DFT results

## a-InGaZnO4 model prepared by cooling at 3 K/ps, Ga atom (bonded to 4 O; 3.96 Å from the defect) at an O vacancy (charge 0; the missing O was bonded to 1 In, 1 Ga and 2 Zn; nearest metals In at 1.5 Å, Ga at 1.8 Å, Zn at 2.2 Å, Zn at 2.7 Å and Ga at 3.5 Å)
HSE06 on r2SCAN geometries results
remark: such values missed their lab check; a learned potential made the glass; includes a lasting rearrangement of the glass
⁷¹Ga C_Q: -13.9 MHz

## amorphous Ga2O3 (a-Ga2O3), Ga atom (bonded to 5 O; 3.25 Å from the defect) at an O vacancy (charge 0; the missing O was bonded to 3 Ga; nearest metals Ga at 1.5 Å, Ga at 1.7 Å, Ga at 2.2 Å, Ga at 3.3 Å and Ga at 3.5 Å)
HSE06 on r2SCAN geometries results
remark: such values missed their lab check; a learned potential made the glass
⁷¹Ga C_Q: -15.7 MHz

## amorphous oxide with a metal composition of In:Ga:Zn = 1:3:2, Ga atom (bonded to 4 O; 2.51 Å from the defect) at interstitial H (charge -1; as a hydroxyl; nearest metals Ga at 2.5 Å, Zn at 2.5 Å, Ga at 2.6 Å, In at 3.0 Å and Zn at 3.4 Å)
r2SCAN results
remark: such values missed their lab check; a learned potential made the glass; metals trap two of the electrons, and in HSE06 such forms are almost never as stable as charge +1
⁷¹Ga C_Q: 25.2 MHz
η (EFG): 0.30

## a-InGaO (In:Ga = 1:5), Ga atom (neighbours O at 1.93, 1.94, 1.97 and 2.03 Å; H at 1.58 Å; nearest metal Ga at 2.73 Å; 1.58 Å from the defect) at an O vacancy holding two H (charge 0; as two H on metals; the missing O was bonded to 3 Ga; nearest metals Ga at 2.0 Å, Ga at 2.0 Å, Ga at 2.5 Å, Ga at 3.2 Å and Ga at 3.6 Å)
HSE06 on r2SCAN geometries results
remark: such values missed their lab check; a learned potential made the glass; the sign means little, as η is near 1
⁷¹Ga C_Q: -29.7 MHz
η (EFG): 0.95

## amorphous oxide with a metal composition of In:Ga:Zn = 1:2:1, Ga atom (bonded to 4 O at 1.83 to 1.87 Å), defect-free, quenched sample 1
HSE06 on r2SCAN geometries results
remark: such values missed their lab check; a learned potential made the glass
⁷¹Ga C_Q: 8.4 MHz

## a-InGaO (In:Ga = 1:1), Ga atom (bonded to 5 O; to 4 O without the defect; 3.80 Å from the defect) at interstitial H (charge -1; as a hydroxyl; nearest metals In at 2.4 Å, In at 2.5 Å, Ga at 2.8 Å, In at 2.9 Å and In at 3.0 Å)
LAK on r2SCAN geometries results
remark: such values missed their lab check; a learned potential made the glass; it may ionize in a larger cell; metals trap two of the electrons, and in HSE06 such forms are almost never as stable as charge +1; includes a lasting rearrangement of the glass
⁷¹Ga C_Q: 20.7 MHz

## amorphous Ga-Zn oxide (Ga:Zn = 5:1), Ga atom (bonded to 5 O; 3.13 Å from the defect) at an O vacancy (charge +2; the missing O was bonded to 3 Ga and 1 Zn; nearest metals Ga at 2.1 Å, Ga at 2.3 Å, Ga at 2.8 Å, Zn at 2.9 Å and Ga at 3.1 Å)
HSE06 on r2SCAN geometries results
remark: such values missed their lab check; a learned potential made the glass; includes a lasting rearrangement of the glass
⁷¹Ga C_Q: 20.3 MHz

## a-InGaO (In:Ga = 2:1), Ga atom (bonded to 4 O at 1.81 to 1.91 Å) (the higher in coupling of 2 such), defect-free, quenched sample 1
LAK on r2SCAN geometries results
remark: such values missed their lab check; a learned potential made the glass
⁷¹Ga C_Q: 19.7 MHz